Computed values

## amorphous TiO2 with 4.1 OH per nm², reaction O-[C6H11]* + Ru(EtCp)2 → O-Ru(EtCp)* + [C6H11]EtCp (Ru(EtCp)2 = bis(ethylcyclopentadienyl)ruthenium) at a full inhibitor layer of 3-hexyne (bound by hexyne + H* → C6H11*; 2.7 per nm²), 1.46 nm² cell, gas at 10 Pa
transition-state theory on optB88-vdW//r2SCAN+rVV10 results
remark: not checked against measurements; one patch of a glass that a learned potential made; the separated products may be too high; with estimated vibrations
Arrhenius desorption energy E_des of the gaseous product, T = 250 °C: 1.32 eV
log10(k_des/s⁻¹) of the gaseous product at 250 °C: 4.2